crystal, symmetry, theory, bulk modulus [GPa], experimental value
Ti3Cr2PdGe3, "Amm2, no. 38", r2SCAN, 121, -
V6InGa, "P4/mmm, no. 123", r2SCAN, 141, -
Fe9O10, P-1, r2SCAN+U, 165, -
Cu5O4, "C2/m, no. 12", r2SCAN+U, 134, -
silicon pyrophosphate, "C2/c, no. 15", r2SCAN, 164, -
Rb3Li3CdCoMnSe6, "C2/m, no. 12", r2SCAN+rVV10, 28, -
YGeRuO6, "P-31c, no. 163", r2SCAN, 173, -
Cu3FeRh4O9, P-6m2, r2SCAN+U, 195, -
Zr3C2Sb, P63/mmc, r2SCAN, 163, -
ZnMnSe2, "Pmn21, no. 31", r2SCAN+rVV10, 61, Zn0.5Mn0.5Se (alloy): bulk modulus 55 GPa (ultrasonic)
Mg11Ni2Mn7Ge10O40, "R-3m, no. 166", r2SCAN+U, 178, -
nickel oxide, "P63/mmc, no. 194", r2SCAN, 214, NiO (Fm-3m): bulk modulus 189 GPa
CaIrO4, "C2/c, no. 15", r2SCAN, 117, -
HgReCl6, "C2, no. 5", r2SCAN+rVV10, 16, -
Re2Si, Pbam, r2SCAN, 316, -
Ni3IrO6, R3, r2SCAN, 192, -